Formula, System, Functional, Remark, Result
amorphous SiOₓ with x = 1.75 (modelled as Si40O70), "reaction Si-Si + H2 → Si-H + H-Si of one molecule with one Si-Si bond, at one 2.35 Å bond picked as typical, with the attacked Si bonded to 3 O and 1 Si, and the leaving Si to 3 O and 1 Si at angles of 105°, 112° and 116° to the bond", r²SCAN on r²SCAN+rVV10 geometries, "barely checked against measurements; the glass is a bond-switching model; other bonds change too; probably about 0.2 eV too low, to judge by coupled cluster on molecules", energy of the activated complex relative to the free gas and the bare glass 2.79 eV; E_TS − E(lowest state of the molecule beside the bond) 2.80 eV
aluminum–fluorine bond cleavage in AlF2(H2O)3-F by HF under aqueous conditions, "3 further explicit waters, etchant at 1 mol/L, a path on which the metal first binds the new group", LC-ωPBE-D3(BJ)/SMD//B3LYP-D4, this method missed its lab check, Gibbs free energy of the product complex relative to the separated reactants at 25 °C -1.1 kJ/mol
"hydroxylated monoclinic ZrO2(-111), with 4.5 bridging OH per nm²", "band of the O-H stretch of OH bonded to Hf and two Zr (one mode per cell) at the reacting site after the step O-HfCl3* + H2O → O-HfCl2(OH)* + HCl (earlier: HfCl4 binds at O-H and loses Cl as HCl), 1.3 nm² cell", r²SCAN+rVV10, the product may have lower forms, average length of the bonds undergoing the stretching vibration 0.967 Å; longitudinal interatomic force constant (Cartesian IFC) of the bond 47.3 eV/Å²
bilayer of H-WSeTe (Se-W-Te from the bottom) on H-WSeTe (Te-W-Se from the bottom) with its upper layer shifted 1/6 of the cell's long diagonal from AbA AbA stacking, "sites lettered from the bottom, anions in capitals, AbA BcB is at 1/3", r²SCAN+rVV10, not checked against measurements, E − E(AbA BcB) 52.27 meV per unit cell; vertical distance between the nearest atomic planes of adjacent layers 3.586 Å; ΔV (top vacuum − bottom vacuum) -10.7 mV
single Ag atom adsorbed on Cu(110), -, transition-state theory on RPBE with r²SCAN+rVV10's prefactor, the same calculation in r2SCAN+rVV10 missed its lab check on barriers, single-path hopping rate in the second most favorable direction at 25 °C 0.49 s⁻¹; single-path hopping rate in the second most favorable direction at 100 °C 180 s⁻¹; single-path hopping rate in the second most favorable direction at 250 °C 150000 s⁻¹; single-path hopping rate in the second most favorable direction at 400 °C 6.1e+06 s⁻¹
Ir(MeCp)(chd) adsorbed on Ir(211) precovered with 7.7 NH per nm², "1.82 nm² cell, chd: 1,3-cyclohexadiene", RPBE//rev-vdW-DF2, "the same calculation in rev-vdW-DF2 missed its lab check on clean surfaces; an adsorbate's ring lies on the surface, and has nearly left its metal", ΔE_ads (negative for stable adsorption) 1.32 eV
In-Ga-O in the amorphous phase (In:Ga at. ratio 1:1), "O atom (bonded to 1 In and 2 Ga; 3.05 Å from the defect) at interstitial H (charge +1; as a hydroxyl; nearest metals Ga at 2.5 Å, In at 2.6 Å, Ga at 2.6 Å, Ga at 2.7 Å and In at 2.8 Å)", r2SCAN, such values missed their lab check; a learned potential made the glass; includes a lasting rearrangement of the glass, ¹⁷O quadrupolar coupling constant C_Q 5.79 MHz; η (EFG) 0.34
"silicon (001) (clean, 2x1 reconstruction)", "band of the wag of BH2 bonded to C and Si (one mode per cell) at the reacting site after the step BH3(g) → BH2* + H* (at the two atoms of one dimer (bare Si and bare C)), 2.4 nm² cell", rev-vdW-DF2, the product may have lower forms, harmonic vibrational frequency 951 cm-1
isolated slab of 10 cation layers cut parallel to the (010) plane of β-Ga2O3 (space group C2/m), "indexed on a 12.2 × 3.0 × 5.8 Å cell, with 2 H2O taken up on each face per 69 Å² cell", r²SCAN+rVV10, not checked against measurements; sensitive to the arrangement of H, cation sublattice layer spacing L7–L8 (L1 at the face with the higher vacuum level E_vac) 1.492 Å; cation sublattice layer spacing L8–L9 (L1 at the face with the higher vacuum level E_vac) 1.600 Å; cation sublattice layer spacing L9–L10 (L1 at the face with the higher vacuum level E_vac) 1.353 Å
amorphous In-Ga-Zn-O (In:Ga:Zn = 3:1:1), "O atom (neighbours Ga at 1.88 Å (which has 4 O), Zn at 2.14 Å (4 O), In at 2.14 Å (5 O), In at 2.18 Å (6 O); 2.6 Å from the defect) at an O vacancy (charge 0; the missing O was bonded to 2 In and 2 Zn; nearest metals Zn at 1.4 Å, Zn at 1.5 Å, In at 2.4 Å, In at 2.6 Å and Zn at 3.6 Å)", LAK with a full core hole on r²SCAN geometries, such values missed their lab check; a learned potential made the glass, E_onset(with defect) − E_onset(without defect) for the same atom's O K-edge absorption -0.33 eV; defect-induced shift of the same atom's O K-edge absorption centroid -0.06 eV
amorphous InGaZnO4 generated with a cooling rate of 270 K/ps, "O atom (bonded to 2 Ga and 1 Zn; 3.34 Å from the defect) at interstitial H (charge +1; as a hydroxyl; nearest metals Zn at 2.3 Å, Zn at 2.5 Å, Ga at 2.7 Å, Ga at 3.0 Å and In at 3.0 Å)", LAK on r²SCAN geometries, such values missed their lab check; a learned potential made the glass, ¹⁷O quadrupolar coupling constant C_Q 4.51 MHz
second intermediate in the aqueous cleavage of the Si-N bond of Si(NHSiH3)F2-NHSiH3 (a cluster model of silicon nitride) by F⁻ with NH4⁺, "3 further explicit waters, etchant at 1 mol/L, its parts already together, associative path; at this point: adduct", B3LYP-D4/C-PCM, -, interatomic distance r(Si-N) for the bond to the departing group 1.951 Å